At the HSE06 hybrid DFT level, a neutral As vacancy in monoclinic AsBa2BiHg in Cc (30-site supercell, all Δμ = 0 relative to the elemental phases) (remark: doubtful: it includes the strain energy of another functional's geometry) shows a ΔE_f of 1.7 eV.

According to r2SCAN meta-GGA, a neutral Al vacancy (next to 8 Al and 6 Cr) in Cr3Al4 in I4/mmm (35-atom cell) (remark: doubtful) has a mean radial displacement of the defect's first coordination shell (positive outward) of -0.021 Å and a maximum atomic displacement in the host lattice of 0.125 Å.

According to DFT (PBEsol), a (001) slab of orthorhombic CuHf2Si4 in Cmcm (d_slab = 3.6 Å) has a vacuum work function of 4.5 eV.

According to HSE06 hybrid DFT, a Cd-on-Tl substitution in rhombohedral I2RbTl in R-3m (substituted fraction x = 1/7) has a theoretical largest spacing between adjacent energy levels near the Fermi level of 1.783 eV, a theoretical E_gap (HOMO-LUMO) of 1.033 eV and a total magnetization of the cell of 1 μ_B.

According to DFT-LDA, a (110) film of Ir2CoGe4 (about 10 Å thick (on the ordered crystal's own axes)) has a vacuum work function of 4.9 eV.

At the r2SCAN meta-GGA level, a neutral Pd vacancy in tetragonal BPd4Pt2Y2 in I4/mmm (supercell size: 36 atoms) shows a mean radial displacement of the defect's first coordination shell (positive outward) of -0.069 Å and a maximum atomic displacement in the host lattice of 0.106 Å.

According to DFT (PBEsol), HfTa2MoC3 in R3m has a DOS near E_F (about ±0.4 eV) of 0.315 states/eV per atom.

At the HSE06 hybrid DFT level, an I-on-Te substitution in tetragonal LiNaRb2Te2 in P-4m2 (substituted fraction x = 1/8) shows a theoretical largest spacing between adjacent energy levels near the Fermi level of 2.567 eV and a theoretical E_gap (HOMO-LUMO) of 0.000 eV.

At the r2SCAN meta-GGA level, Ag substituting for Ni (site 2 of 7) in CoNi7Ge4 in Pm (1 in 14) shows a unit-cell edge length a of 5.146 Å, a b-axis lattice constant of 3.803 Å, a unit-cell edge length c of 7.267 Å, an average distance from the dopant site to its 13 nearest neighbors of 2.681 Å and a per-atom volume change ΔV/V_0 of 2.983 %.

According to r²SCAN+rVV10, a neutral Mn vacancy in tetragonal AlAu2Mn in P4/mmm (32-site supercell, all Δμ = 0 relative to the elemental phases) (remark: not the ground state; doubtful: it includes the strain energy of another functional's geometry) has a ΔE_f of 0.9 eV.

At the MACE-MPA-0 (machine-learned potential) level, a neutral As vacancy (site 1 of 3) in orthorhombic As3Nb4P3Ta2 in Imm2 (48-site supercell, all Δμ = 0 relative to the elemental phases) shows a ΔE_f of 3.0 eV.

At the DFT (PBEsol) level, an In-on-Ga substitution in orthorhombic GaLaPd4 in Cmmm (substituted fraction x = 1/6) shows an energy of substitution of 0.6 eV.